Within r2SCAN, tetragonal KHf2N3 (I4/mmm, no. 139) (remark: with a line 68% as strong at 173 cm⁻¹) is found to have a frequency of the most intense Raman mode above 50 cm⁻¹ of 621 1/cm.